Within r2SCAN + Boltzmann transport with a constant mean free path, LuNiGa4 (Cmcm) (r2SCAN structure, axes a < c < b) (remark: not checked against measurements) is found to have a Δρ⊥/ρ0 (orbital, averaged over three axes, Bλ = 100 T·nm) of 2.6 %, a Δρ⊥/ρ0 (orbital, averaged over three axes, Bλ = 1000 T·nm) of 55 %, a longitudinal Lorentz-force magnetoresistance Δρ/ρ0 (three-axis mean, B × mean free path = 100 T nm) of 1.6 % and a longitudinal Lorentz-force magnetoresistance Δρ/ρ0 (three-axis mean, B × mean free path = 1000 T nm) of 25 %. Within LAK + Boltzmann transport with a constant mean free path, BiPd (P6₃/mmc) (r²SCAN geometry) (remark: not checked against measurements) is found to have a Δρ⊥/ρ0 (orbital, averaged over three axes, Bλ = 100 T·nm) of 0.85 %, a Δρ⊥/ρ0 (orbital, averaged over three axes, Bλ = 1000 T·nm) of 27 %, a longitudinal Lorentz-force magnetoresistance Δρ/ρ0 (three-axis mean, B × mean free path = 100 T nm) of 0.40 % and a longitudinal Lorentz-force magnetoresistance Δρ/ρ0 (three-axis mean, B × mean free path = 1000 T nm) of 12 %. GeHfRh (Pnma) (relaxed using the r2SCAN functional, b the shortest axis and c the longest) was studied in r2SCAN + Boltzmann transport with a constant mean free path (remark: not checked against measurements), where its Δρ⊥/ρ0 (orbital, averaged over three axes, Bλ = 100 T·nm) equals 1.2 %, its Δρ⊥/ρ0 (orbital, averaged over three axes, Bλ = 1000 T·nm) equals 31 %, its longitudinal Lorentz-force magnetoresistance Δρ/ρ0 (three-axis mean, B × mean free path = 100 T nm) equals 0.55 % and its longitudinal Lorentz-force magnetoresistance Δρ/ρ0 (three-axis mean, B × mean free path = 1000 T nm) equals 15 %. Within HSE06 + Boltzmann transport with a constant mean free path, SrIrGe3 (I4mm) (r2SCAN structure) (remark: not checked against measurements) is found to have a Δρ⊥/ρ0 (orbital, averaged over three axes, Bλ = 100 T·nm) of 0.68 %, a Δρ⊥/ρ0 (orbital, averaged over three axes, Bλ = 1000 T·nm) of 28 %, a longitudinal Lorentz-force magnetoresistance Δρ/ρ0 (three-axis mean, B × mean free path = 100 T nm) of 0.20 % and a longitudinal Lorentz-force magnetoresistance Δρ/ρ0 (three-axis mean, B × mean free path = 1000 T nm) of 8.4 %. AlLuSi (Cmcm) (r²SCAN meta-GGA geometry, axes labelled b, c, a from longest to shortest) was studied in r2SCAN + spin-orbit coupling + Boltzmann transport with a constant mean free path (remark: not checked against measurements), where its Δρ⊥/ρ0 (orbital, averaged over three axes, Bλ = 100 T·nm) equals 1.2 %, its Δρ⊥/ρ0 (orbital, averaged over three axes, Bλ = 1000 T·nm) equals 39 %, its longitudinal Lorentz-force magnetoresistance Δρ/ρ0 (three-axis mean, B × mean free path = 100 T nm) equals 0.42 % and its longitudinal Lorentz-force magnetoresistance Δρ/ρ0 (three-axis mean, B × mean free path = 1000 T nm) equals 15 %. Within PBEsol + Boltzmann transport with a constant mean free path, γ-TiAl (P4/mmm) (r2SCAN structure) (remark: not checked against measurements) is found to have a Δρ⊥/ρ0 (orbital, averaged over three axes, Bλ = 100 T·nm) of 0.68 %, a Δρ⊥/ρ0 (orbital, averaged over three axes, Bλ = 1000 T·nm) of 21 %, a longitudinal Lorentz-force magnetoresistance Δρ/ρ0 (three-axis mean, B × mean free path = 100 T nm) of 0.35 % and a longitudinal Lorentz-force magnetoresistance Δρ/ρ0 (three-axis mean, B × mean free path = 1000 T nm) of 11 %. PSnSr (P4/nmm) (r²SCAN geometry) was studied in r2SCAN + Boltzmann transport with a constant mean free path (remark: not checked against measurements; without dispersion, so weakly bound layers or chains may lie too far apart), where its Δρ⊥/ρ0 (orbital, averaged over three axes, Bλ = 100 T·nm) equals 0.62 %, its Δρ⊥/ρ0 (orbital, averaged over three axes, Bλ = 1000 T·nm) equals 19 %, its longitudinal Lorentz-force magnetoresistance Δρ/ρ0 (three-axis mean, B × mean free path = 100 T nm) equals 0.14 % and its longitudinal Lorentz-force magnetoresistance Δρ/ρ0 (three-axis mean, B × mean free path = 1000 T nm) equals 3.7 %. LuZn₁₂ (I4/mmm) (r²SCAN geometry) was studied in LAK + Boltzmann transport with a constant mean free path (remark: not checked against measurements), where its Δρ⊥/ρ0 (orbital, averaged over three axes, Bλ = 100 T·nm) equals 3.0 %, its Δρ⊥/ρ0 (orbital, averaged over three axes, Bλ = 1000 T·nm) equals 74 %, its longitudinal Lorentz-force magnetoresistance Δρ/ρ0 (three-axis mean, B × mean free path = 100 T nm) equals 1.9 % and its longitudinal Lorentz-force magnetoresistance Δρ/ρ0 (three-axis mean, B × mean free path = 1000 T nm) equals 31 %.